Simulation summary

double perovskite Ba2MgWO6 (Fm-3m), at 10 gigapascals
functional: GGA-PBEsol
lowest optical phonon at the zone centre (negative if imaginary): 135.1 cm⁻¹
mean lattice thermal conductivity at 300 K: 9.293 W/(m K)
mean lattice thermal conductivity at 300 K with a single isotope of each element: 9.442 W/(m K)

trigonal ScAlN2 (P3m1)
functional: GGA-PBEsol
lowest optical phonon at the zone centre (negative if imaginary): 207.2 cm⁻¹
mean lattice thermal conductivity at 300 K: 69.10 W/(m K)
lattice thermal conductivity across the c axis at 300 K: 74.90 W/(m K)
lattice thermal conductivity along the c axis at 300 K: 57.52 W/(m K)
mean lattice thermal conductivity at 300 K with a single isotope of each element: 69.14 W/(m K)